Compound & Symmetry & Method & Remark & Result \\
\hline
monoclinic La$_{11}$Y$_5$O$_{24}$ & C2, monoclinic & r2SCAN & signs depend on the cell's orientation & piezoelectric stress coefficient (e14) 0.02 C/m²; piezoelectric stress coefficient (e16) 0.01 C/m²; piezoelectric stress coefficient (e21) 0.05 C/m²; piezoelectric stress coefficient (e22) 0.08 C/m²; piezoelectric stress coefficient (e23) 0.08 C/m²; piezoelectric stress coefficient (e25) 0.01 C/m² \\
orthorhombic Mg$_2$InPN$_4$ & Pmn2$_1$, orthorhombic & r2SCAN & signs depend on the cell's orientation & piezoelectric stress coefficient (e15) 0.44 C/m²; piezoelectric stress coefficient (e24) 0.43 C/m²; piezoelectric stress coefficient (e31) 0.58 C/m²; piezoelectric stress coefficient (e32) 0.66 C/m²; piezoelectric stress coefficient (e33) -1.23 C/m² \\
ScTaNbO6 & P42nm & r²SCAN and HSE06 & signs depend on the cell's orientation & piezoelectric stress coefficient (e15) 0.27 C/m²; piezoelectric stress coefficient (e31) -0.30 C/m²; piezoelectric stress coefficient (e33) -0.06 C/m² \\
triclinic Zr$_{15}$VO$_{32}$ & P1, triclinic & r²SCAN+U and HSE06 & signs depend on the cell's orientation & piezoelectric stress coefficient (e11) -0.16 C/m²; piezoelectric stress coefficient (e12) -0.15 C/m²; piezoelectric stress coefficient (e13) -0.13 C/m²; piezoelectric stress coefficient (e14) -0.14 C/m²; piezoelectric stress coefficient (e15) 0.16 C/m²; piezoelectric stress coefficient (e16) -0.26 C/m² \\
tetragonal K$_2$HgSnSe$_4$ & I-42m, tetragonal & r²SCAN+rVV10 and r²SCAN & signs depend on the cell's orientation & piezoelectric stress coefficient (e14) 0.14 C/m²; piezoelectric stress coefficient (e36) 0.07 C/m² \\
hexagonal CaAgSb & P6$_3$mc, hexagonal & r²SCAN+rVV10 and r²SCAN & signs depend on the cell's orientation & piezoelectric stress coefficient (e15) -0.12 C/m²; piezoelectric stress coefficient (e31) -0.22 C/m²; piezoelectric stress coefficient (e33) 0.73 C/m² \\
Mg2MnSbO6 & P1 & r²SCAN+U and HSE06 & signs depend on the cell's orientation & piezoelectric stress coefficient (e21) -0.01 C/m²; piezoelectric stress coefficient (e22) -0.22 C/m²; piezoelectric stress coefficient (e23) -0.13 C/m²; piezoelectric stress coefficient (e24) 0.00 C/m²; piezoelectric stress coefficient (e25) -0.08 C/m²; piezoelectric stress coefficient (e26) 0.12 C/m² \\
monoclinic Ca$_4$DyO(BO$_3$)$_3$ & Cm, monoclinic & r2SCAN & signs depend on the cell's orientation & piezoelectric stress coefficient (e31) 0.37 C/m²; piezoelectric stress coefficient (e32) 0.54 C/m²; piezoelectric stress coefficient (e33) -0.17 C/m²; piezoelectric stress coefficient (e35) -0.10 C/m² \\
rhombohedral CoIn$_2$GeO$_6$ & R3, rhombohedral & r²SCAN+U and HSE06 & signs depend on the cell's orientation & piezoelectric stress coefficient (e11) -0.13 C/m²; piezoelectric stress coefficient (e14) 0.12 C/m²; piezoelectric stress coefficient (e15) -0.24 C/m²; piezoelectric stress coefficient (e22) 0.06 C/m²; piezoelectric stress coefficient (e31) -0.85 C/m²; piezoelectric stress coefficient (e33) -1.94 C/m² \\
monoclinic KHTeOF$_4$ & P2$_1$, monoclinic & r2SCAN & signs depend on the cell's orientation & piezoelectric stress coefficient (e14) -0.05 C/m²; piezoelectric stress coefficient (e16) 0.10 C/m²; piezoelectric stress coefficient (e21) 0.07 C/m²; piezoelectric stress coefficient (e22) 0.13 C/m²; piezoelectric stress coefficient (e23) -0.20 C/m²; piezoelectric stress coefficient (e25) -0.06 C/m² \\
triclinic ZnIn$_2$Te$_2$Se$_2$ & P1, triclinic & r²SCAN+rVV10 and r²SCAN & signs depend on the cell's orientation & piezoelectric stress coefficient (e21) -0.01 C/m²; piezoelectric stress coefficient (e22) 0.00 C/m²; piezoelectric stress coefficient (e23) -0.01 C/m²; piezoelectric stress coefficient (e24) 0.05 C/m²; piezoelectric stress coefficient (e25) 0.15 C/m²; piezoelectric stress coefficient (e26) -0.02 C/m² \\
monoclinic Ag$_2$CdSiTe$_3$S & Cm, monoclinic & r²SCAN+rVV10 and r²SCAN & signs depend on the cell's orientation & piezoelectric stress coefficient (e31) -0.11 C/m²; piezoelectric stress coefficient (e32) 0.18 C/m²; piezoelectric stress coefficient (e33) 0.01 C/m²; piezoelectric stress coefficient (e35) 0.02 C/m² \\
cubic K$_2$Pb$_2$O$_3$ & I2$_1$3, cubic & r2SCAN & signs depend on the cell's orientation & piezoelectric stress coefficient (e14) 0.02 C/m² \\
wülfingite (Zn(OH)$_2$) & - & r2SCAN & signs depend on the cell's orientation & piezoelectric stress coefficient (e14) 0.01 C/m²; piezoelectric stress coefficient (e25) 0.00 C/m²; piezoelectric stress coefficient (e36) 0.11 C/m² \\
trigonal BaSrZn$_2$O$_2$Te$_2$ & P3m1, trigonal & r2SCAN & signs depend on the cell's orientation & piezoelectric stress coefficient (e15) -0.32 C/m²; piezoelectric stress coefficient (e22) -0.01 C/m²; piezoelectric stress coefficient (e31) -0.12 C/m²; piezoelectric stress coefficient (e33) -0.15 C/m² \\
SrB12H12 & P31c & r2SCAN & signs depend on the cell's orientation & piezoelectric stress coefficient (e11) 0.13 C/m²; piezoelectric stress coefficient (e15) 0.04 C/m²; piezoelectric stress coefficient (e31) 0.04 C/m²; piezoelectric stress coefficient (e33) -0.06 C/m² \\
CaAl2Sb2O7 & R32 & r2SCAN & signs depend on the cell's orientation & piezoelectric stress coefficient (e11) -0.08 C/m²; piezoelectric stress coefficient (e14) -0.09 C/m² \\
Bi2NiAlO6 & R3 & r²SCAN+U and HSE06 & signs depend on the cell's orientation & piezoelectric stress coefficient (e11) -0.33 C/m²; piezoelectric stress coefficient (e14) -0.21 C/m²; piezoelectric stress coefficient (e15) 1.25 C/m²; piezoelectric stress coefficient (e22) 0.32 C/m²; piezoelectric stress coefficient (e31) 1.65 C/m²; piezoelectric stress coefficient (e33) 2.15 C/m² \\
BaCaMgSbP & Cmc21 & r²SCAN+rVV10 and r²SCAN & signs depend on the cell's orientation & piezoelectric stress coefficient (e15) 0.01 C/m²; piezoelectric stress coefficient (e24) 0.39 C/m²; piezoelectric stress coefficient (e31) -0.18 C/m²; piezoelectric stress coefficient (e32) 0.93 C/m²; piezoelectric stress coefficient (e33) -0.28 C/m² \\
monoclinic CsNdP$_4$O$_{12}$ & P2$_1$, monoclinic & r2SCAN & signs depend on the cell's orientation & piezoelectric stress coefficient (e34) -0.03 C/m²; piezoelectric stress coefficient (e36) -0.09 C/m² \\
BaLaZnNbO6 & P1 & r2SCAN & signs depend on the cell's orientation & piezoelectric stress coefficient (e21) 0.09 C/m²; piezoelectric stress coefficient (e22) 1.44 C/m²; piezoelectric stress coefficient (e23) 0.45 C/m²; piezoelectric stress coefficient (e24) -0.18 C/m²; piezoelectric stress coefficient (e25) 0.01 C/m²; piezoelectric stress coefficient (e26) -0.07 C/m² \\
BaAg2HfSe4 & I222 & r²SCAN+rVV10 and r²SCAN & signs depend on the cell's orientation & piezoelectric stress coefficient (e14) 0.12 C/m²; piezoelectric stress coefficient (e25) 0.29 C/m²; piezoelectric stress coefficient (e36) 0.18 C/m² \\
orthorhombic CrGeON & Pmc2$_1$, orthorhombic & r²SCAN and HSE06 & signs depend on the cell's orientation & piezoelectric stress coefficient (e15) 0.01 C/m²; piezoelectric stress coefficient (e24) -0.19 C/m²; piezoelectric stress coefficient (e31) 0.06 C/m²; piezoelectric stress coefficient (e32) 0.42 C/m²; piezoelectric stress coefficient (e33) 0.80 C/m² \\
monoclinic CuSi$_2$P$_3$ & Cc, monoclinic & r2SCAN & signs depend on the cell's orientation & piezoelectric stress coefficient (e11) 0.07 C/m²; piezoelectric stress coefficient (e12) -0.15 C/m²; piezoelectric stress coefficient (e13) 0.00 C/m²; piezoelectric stress coefficient (e15) 0.13 C/m²; piezoelectric stress coefficient (e24) 0.09 C/m²; piezoelectric stress coefficient (e26) -0.12 C/m² \\